Computed values

Formula & System & Theory & Remark & Bader charge of Li (at the transition state of migration) [e] & Net spin moment (at the transition state of migration) [μB] & Distance from Li to its nearest atom (at the transition state of migration) [Å] & Strain energy of the glass (at the transition state of migration) [eV] \\
\hline
amorphous TiSi2O6 with one added Li atom & net charge +1, mean of the cells & DFT-r2SCAN & a learned potential made the glass & 0.92 & 0.0 & 1.94 & 0.67 \\